Within DFT (LDA), palladium cobalt platinum germanide (PdCo2PtGe2) in P3m1 is found to have a calculated band gap of 0.00 eV.

Al2Se3 in Pna21 (-0.8% uniaxial strain along [100]) was studied in TPSSh, where its calculated band gap equals 1.90 eV. Experiment gives unstrained Al2Se3 (wurtzite, P63mc) a band gap of 3.1 eV (298 K).

WIrCu in I4mm was studied in DFT-PBEsol, where its calculated band gap equals 0.00 eV.

Al2B3P4As in R3m (biaxial ε∥ = -3%, (0001) plane) was studied in hybrid DFT (HSE06), where its calculated band gap equals 0.41 eV.

Within rev-vdW-DF2, mercury indium bromide (HgInBr4) in P-1 is found to have a calculated band gap of 2.01 eV.

C8H12N4 in P-1 (P = 2 GPa) was studied in r2SCAN+rVV10, where its calculated band gap equals 3.20 eV.

BaIrIn2 intermetallic in Cmcm (P = 3 GPa) was studied in DFT (r2SCAN), where its calculated band gap equals 0.00 eV.

Within r2SCAN+D3(BJ), Ga2Al2Se3S in P3m1 (P = 3 GPa) is found to have a calculated band gap of 1.07 eV.

Within BEEF-vdW, LiScTiCoCu2Al3 in Pm is found to have a calculated band gap of 0.00 eV.

SrLaAsSe in R3m was studied in hybrid DFT (HSE06), where its calculated band gap equals 1.41 eV.

BC2V6 in R-3 (+1% biaxial strain in the (0001) plane) was studied in PBEsol+DMFT, where its calculated band gap equals 0.00 eV.

Ga6AlNSb6 in Imm2 was studied in HISS, where its calculated band gap equals 0.00 eV.